Computed values

According to B3LYP-D4/C-PCM with no outer waters, aqueous [Co(NH3)(H2O)5]²⁺ (octahedral, quartet) has a O-H bond length of the most positive H of 0.971 Å, a zero-point energy of 420.8 kJ/mol and a coordination number of Co of 6.
At the HSE06 level, a Cu-on-Zr substitution in monoclinic ZrO2 (charge -2, spin 1/2, about C1 symmetry, nucleus: Cu with 4 O at 1.91 to 2.10 Å, part of the defect and with the most spin) (remark: not checked against measurements) shows a quadrupole coupling eQVzz/h of ⁶³Cu of 72.4 MHz and a field-gradient asymmetry η of 0.41.
At the B3LYP-D4/C-PCM level, the first transition state of Ge-O bond breaking in the aqueous etching of GeO2 by H2SO4 (modeled with the Ge(OH)3-OGe(OH)3 cluster) (3 further explicit waters, etchant at 1 mol/L, its parts already together, associative path; at this point: Ge-O forms and H transfer) shows a Ge-O distance (bond to the leaving group) of 1.776 Å, a magnitude of the imaginary frequency of 739 cm-1, a Ge-O distance (forming bond) of 2.104 Å and an angle between the forming bond and the bond to the leaving group of 88 degrees.
According to PBEsol ΔSCF on r2SCAN geometries, P on S's site next to a vacancy of S in 2H-MoS2 (P63/mmc) (2H polytype, at the measured lattice, charge -1, atom: S with 3 Mo at 2.36 to 2.37 Å, 3.2 Å from the defect) (remark: such values missed their lab check, which had only other elements) has a core-level S 2p binding-energy shift (relative to the perfect crystal) of -0.50 eV.
At the transition-state theory on r2SCAN+rVV10 level, the reaction Hf(NMe2)4 → C8H23HfN4* + H* (by C-H scission; Hf(NMe2)4 = tetrakis(dimethylamido)hafnium) at a full inhibitor layer of butanal (bound by butanal → C4H7O* + ½ H2; 3.8 per nm²), less one molecule per cell, on bare Ru(0001) (1.57 nm² cell, gas at 10 Pa) (remark: not checked against measurements; assumes that the H is carried off; with estimated vibrations) shows a log10 of the net rate per site in s⁻¹, ignoring competing reactions (150 °C) of -0.7, a log10 of the net rate per site in s⁻¹, ignoring competing reactions (250 °C) of -1.8 and a log10 of the net rate per site in s⁻¹, ignoring competing reactions (350 °C) of -2.6.
According to HSE06-D3(BJ)//r2SCAN+rVV10 with a CCSD(T) cluster correction, the etch step (*O)3Si(OH) + H2O(g) + NH3(g) → (*O)2Si(OH)2 + *OH + NH3(g) (H2O breaking the Si-O back bond, with NH3 as the proton's relay) on SiO2(101) surface in the α-cristobalite phase with a silanol number of 4.9 OH/nm² (single silanols) (cell area 1.63 nm²) (remark: r2SCAN+rVV10 missed its lab check on barriers) has an activation barrier (from the adsorbed state) of 1.22 eV, a transition-state energy (relative to the separated reactants) of 0.02 eV and a reverse barrier (from the adsorbed products) of 0.30 eV.
According to ωB97X-D3(BJ), gaseous Rh(NH2)(OAc)2 (name: bis(acetato)(amido)rhodium) has a zero-point energy of 3.571 eV.
According to r2SCAN+rVV10, initially unpassivated NiAl(110) with nitrogen adsorbed to an areal density of 17.3 atoms/nm² (0.92 nm² supercell) (remark: a rebuilt layer, which a real surface needn't reach) has a number of broken back bonds in the cell of 56.
According to LDA, Ca/Ge co-substituted wurtzite AlN with cation-site fractions of 25% Ca and 25% Ge (cell and ions relaxed to zero stress, single Al24Ca12Ge12N48 SQS cell) (remark: the same calculation in r2SCAN+rVV10 missed its lab check) has an electromechanical coupling kt² of 8.3 %.
At the r2SCAN + Boltzmann transport with a constant mean free path level, pašavaite (Pd3Pb2Te2) (geometry optimized at the r²SCAN level, axis convention a < c < b) (remark: this method missed its lab check; the bands' parts of the mean Hall coefficient nearly cancel, so unequal scattering could change even its sign) shows an ordinary weak-field Hall coefficient at 295 K (negative if electron-like) (field along a) of 2.37 ×10⁻¹⁰ m³/C, an ordinary weak-field Hall coefficient at 295 K (negative if electron-like) (field along b) of -6.28 ×10⁻¹⁰ m³/C, an ordinary weak-field Hall coefficient at 295 K (negative if electron-like) (field along c) of -6.56 ×10⁻¹⁰ m³/C and an ordinary weak-field Hall coefficient at 295 K (negative if electron-like) (averaged over directions) of -3.49 ×10⁻¹⁰ m³/C.
At the r²SCAN level, an In-on-Hf substitution complexed with a N-on-O substitution in m-HfO2 (charge +4, at a 3-fold site of O, C1 symmetry, local vibrational mode: the 3rd highest of 3) (remark: the structure may be metastable in r2SCAN) shows a share of the mode's kinetic energy (on an O 1.25 Å from the defect's N) of 0.43, a share of the mode's kinetic energy (on an O 1.29 Å from the defect's N) of 0.43 and a share of the mode's kinetic energy (on the defect's N) of 0.12.
At the r²SCAN level, an In atom (bonded to 5 O; 2.81 Å from the defect) at interstitial H (charge -1; as H on metal; nearest metals In at 1.9 Å, In at 2.0 Å, In at 2.8 Å, In at 2.8 Å and In at 3.3 Å) in In2O3 with an amorphous structure (remark: such values missed their lab check, which had only other elements; a learned potential made the glass; usually not the lowest form at this charge; the sign means little, as η is near 1) shows a quadrupole coupling C_Q of ¹¹⁵In of 191 MHz and a field-gradient asymmetry η of 1.